free-standing (010) slab of monoclinic (P21/c) HfO$_{2}$ with 6 cation layers, adsorbate-free (2 × 1) surface unit cell
functional: LDA on r2SCAN+rVV10 geometries
remark: not checked against measurements
specific surface energy (mean of both faces): 1.73 J/m²
ΔE$_{tot}$ w.r.t. the bulk P21/c phase: 474.9 meV per cation
absolute vacuum-level difference between the two surfaces: 0.00 eV